Simulation summary

Crystal	Symmetry	Functional	Result
Rb$_{2}$USnSe$_{4}$	No. 10	r2SCAN+rVV10 shifted to the HSE06 gap	refractive index n (λ → ∞) 2.52; electronic contribution to the dielectric constant 6.37; refractive index n (λ = 589 nm) 2.96; birefringence Δn at long wavelengths 0.351; Δn(589 nm) 0.717; photon energy hν at the 1 per micron onset of direct absorption 2.01 eV
BaAg$_{2}$MnV$_{2}$O$_{8}$	No. 147	r2SCAN+U shifted to the HSE06 gap	refractive index n (λ → ∞) 2.15; electronic contribution to the dielectric constant 4.62; refractive index n (λ = 589 nm) 2.24; birefringence Δn at long wavelengths 0.025; Δn(589 nm) 0.012; ν$_{d}$ 17
Tl$_{4}$Sb$_{2}$O$_{5}$	No. 8	r2SCAN shifted to the HSE06 gap	refractive index n (λ → ∞) 2.28; electronic contribution to the dielectric constant 5.20; refractive index n (λ = 589 nm) 2.45; birefringence Δn at long wavelengths 0.089; Δn(589 nm) 0.092; photon energy hν at the 1 per micron onset of direct absorption 2.94 eV
ScV$_{3}$O$_{9}$	No. 15	r2SCAN shifted to the HSE06 gap	refractive index n (λ → ∞) 1.96; electronic contribution to the dielectric constant 3.86; refractive index n (λ = 589 nm) 2.04; birefringence Δn at long wavelengths 0.032; Δn(589 nm) 0.030; ν$_{d}$ 18
Ba$_{2}$HgSb$_{2}$	No. 36	r2SCAN shifted to the HSE06 gap with spin–orbit coupling	refractive index n (λ → ∞) 3.65; electronic contribution to the dielectric constant 13.3; refractive index n (λ = 589 nm) 4.24; birefringence Δn at long wavelengths 0.328; Δn(589 nm) 0.505; photon energy hν at the 1 per micron onset of direct absorption 0.56 eV
BaCo(PO4)F	P212121	r2SCAN+U shifted to the HSE06 gap	refractive index n (λ → ∞) 1.70; electronic contribution to the dielectric constant 2.89; refractive index n (λ = 589 nm) 1.72; birefringence Δn at long wavelengths 0.011; Δn(589 nm) 0.011; ν$_{d}$ 62
TlHoF$_{6}$	No. 148	r2SCAN shifted to the HSE06 gap	refractive index n (λ → ∞) 1.44; electronic contribution to the dielectric constant 2.08; refractive index n (λ = 589 nm) 1.45; birefringence Δn at long wavelengths 0.001; Δn(589 nm) 0.001; ν$_{d}$ 58
germanium(IV) sulfate	No. 146	r2SCAN shifted to the HSE06 gap	refractive index n (λ → ∞) 1.66; electronic contribution to the dielectric constant 2.77; refractive index n (λ = 589 nm) 1.68; birefringence Δn at long wavelengths 0.019; Δn(589 nm) 0.020; ν$_{d}$ 61